Calculated properties

We ran r2SCAN+D3(BJ) on a 2D form of brucite (MgH2O2) (3 layers) and found that its VBM depth below vacuum is 4.65 eV.
We ran r2SCAN meta-GGA on the (110) surface of NiCuO4 (Imma) (7.9 Å film) (remark: doubtful) and found that its VBM depth below vacuum is 6.66 eV.
When Na5Ag3Se4 (P-43m) is calculated with GGA-PBEsol, the harmonic mean of the directional hole effective masses is 0.260 m_0, the GH is 18.15 GPa, the Hill-averaged Young's modulus is 47.60 GPa, the Γ-point frequency of the computational cell's topmost phonon branch is 236.1 cm-1, the E_mix (ref. Na2Se and Ag2Se, both Fm-3m) is -8.857 meV atom⁻¹ and the ν_VRH is 0.311.
When the (010) surface of Zr2PtNi (Amm2) (8.4 Å film) is calculated with GGA-PBEsol, the average nearest-neighbor distance is 2.638 Å, the distance between the top and bottom atomic planes of the slab is 6.695 Å and the shortest nearest-neighbor distance is 2.565 Å.
We ran GGA-PBE on the (100) surface of Ge2Si (I-4m2) (8.0 Å film, hydrogen-capped) and found that its VBM depth below vacuum is 4.57 eV.
We ran GGA-PBEsol on Zr2N (P42/mnm) and found that its density of states within about 0.2 eV of the Fermi energy is 0.515 states/eV per atom.
We ran GGA-PBE on the (100) surface of TiVGeSi3 (C2) (4.2 Å film) and found that its E_surf is 1.50 J/m2.
When the (100) surface of ScAlO3 (C2/m) (12.3 Å film) is calculated with rigid-ion Morse (force field), the E_surf is 1.00 J/m2.
When a substitutional aluminum impurity at the iron site in gamma-TiFeH2 (Cmmm) (12.5% Al) is calculated with GGA-PBEsol (remark: doubtful), the density of states within about 0.4 eV of the Fermi energy is 0.579 states/eV per atom, the spin polarisation near the Fermi level is 0.14 %, the total spin magnetic moment of the cell is 1.414 μB and the largest local spin magnetic moment μ_spin is 0.935 μB.
We ran MACE-MPA-0 (machine-learned potential) on In2AlBO6 (R32) and found that its GH is 52.97 GPa, its Hill-averaged Young's modulus is 141.0 GPa, its Γ-point frequency of the computational cell's topmost phonon branch is 1079 cm-1, its ν_VRH is 0.331, its vL (polycrystal) is 6.375 km s⁻¹ and its S-wave velocity of the polycrystalline material is 3.205 km s⁻¹.
We ran MS2 on Si2GeN4 (P21/m) (remark: doubtful: it includes the strain energy of another functional's geometry) and found that its formation energy is -0.79 eV per atom.
When the (0001) surface of dhcp Al (P63/mmc) (16.6 Å film) is calculated with GGA-PBEsol, the density of states within about 0.2 eV of the Fermi energy is 0.423 states/eV per atom.